According to r2SCAN meta-GGA, Sr4Pd2Au (No. 166) (R-3m order with 50% unlike pairs) has a mass per unit volume of 5.956 g/cm³, a mean NN distance of 3.204 angstrom, a unit cell dimension a of 5.295 angstrom and a unit-cell parameter c of 52.38 angstrom. At the r2SCAN meta-GGA level, Fe3MnNi12 (No. 123) shows a v_t (polycrystal) of 3.495 km/s and a Debye temperature Θ_D from the average sound velocity of 522.1 K. According to DFT-LDA, InTlF6 (No. 148) (remark: doubtful: it relaxed to a cell whose proportions differ from the given one's by over 8%) has a directional harmonic mean hole mass ⟨1/m_h*⟩⁻¹ of 2.641 m_e. According to MS2, Sc2LiAgSe4 (No. 46) (remark: doubtful: it includes the strain energy of another functional's geometry) has a heat of formation of -1.39 eV atom⁻¹. At the r2SCAN meta-GGA level, Ba2HgSbBi (No. 36) (+0.75% biaxial strain in the (001) plane) shows an energy relative to the unstrained structure of 0.629 meV/atom and a mean in-plane stress (negative in compression) of 0.383 GPa. At the PBEsol+D3 level, SO2 (P21) shows a heat of formation of -1.05 eV atom⁻¹. According to DFT (PBEsol), MgAg2TiSe4 (No. 82) has a lowest ω_opt(Γ) (< 0 if imaginary) of 22.76 cm⁻¹. According to PET-OMat-S (machine-learned potential), Rh3Ni3Ag2Al8 (No. 123) (on the lattice of Rh3Ni3Cu2Al8) has an elastic stiffness coefficient c44 of 117.0 GPa, a VRH Poisson's ratio of 0.344, an aggregate compressional wave velocity V_P of 6.270 km/s, a v_t (polycrystal) of 3.056 km/s and a Debye temperature Θ_D from the average sound velocity of 435.4 K. According to WC, Ta5VPt2 (No. 115) (spins ferromagnetic) has a magnetization M of 0.05 μ_B/atom. At the CHGNet 0.3.0 (machine-learned potential) level, Ti5Cu6Al (No. 71) (-0.8% biaxial strain in the (010) plane) shows an average volume per atom of 14.2 Å3/atom. At the HSE06 hybrid DFT level, RuCu5Al4 (No. 156) shows a heat of formation of 0.04 eV atom⁻¹. At the MS-B86bl level, BaMn2As2O (P4/mmm) (spins parallel) shows a D(E) averaged from about 0.4 eV below to about 0.4 eV above E_F of 0.468 states/eV per atom, a spin polarization around the Fermi energy of -15.30 % and a largest atomic spin magnetic moment of 3.467 Bohr magnetons. At the r2SCAN meta-GGA level, Y3Sc3RhPbSi (No. 174) (-2.4% biaxial strain in the (0001) plane) (remark: doubtful: the average over energy may be far from the value at the Fermi level itself, and can even change the other way) shows a D(E) averaged from about 0.2 eV below to about 0.2 eV above E_F of 0.973 states/eV per atom. According to r²SCAN+D3(BJ), C12H8N2O4 (P-1) has a polycrystalline shear modulus in the Voigt-Reuss-Hill approximation of 14.52 GPa, an E_VRH of 37.20 GPa and a VRH Poisson's ratio of 0.281. At the PBEsol+SOC level, LaAu5 (No. 191) (on the lattice of PuAu5) shows a D(E) averaged from about 0.2 eV below to about 0.2 eV above E_F of 0.473 states/eV per atom. At the r2SCAN meta-GGA level, BaRu2GeP (I4mm) shows a mass per unit volume of 7.157 g/cm³, a mean NN distance of 2.562 angstrom, a unit cell dimension a of 4.176 angstrom, a unit-cell parameter c of 11.79 angstrom and a mean Ge-site bond distance (CN = 4) of 2.429 angstrom.